First-principles data

With r2SCAN + T-matrix and Boltzmann transport, we obtain for cadmium on the carbon site (Cd(C)) in 3C-carborundum (No. 216) (charge state +1, 3 unpaired electrons, free-carrier scattering neglected, defect concentration 1 × 10²⁰ cm⁻³) (remark: this method missed its lab check on dopants that give free carriers; the defect's scattering is probably a little low; leaves out scattering by the defect's spin or reorientation) an avg. phonon-defect scattering rate (ΔIFC only, f = 2 THz) of 0.25 ns⁻¹, an avg. phonon-defect scattering rate (ΔIFC only, f = 3 THz) of 1.5 ns⁻¹, an avg. phonon-defect scattering rate (ΔIFC only, f = 4 THz) of 10 ns⁻¹, an avg. phonon-defect scattering rate (ΔIFC only, f = 6 THz) of 89 ns⁻¹, an avg. phonon-defect scattering rate (ΔIFC only, f = 8 THz) of 140 ns⁻¹ and an avg. phonon-defect scattering rate (ΔIFC only, f = 12 THz) of 130 ns⁻¹.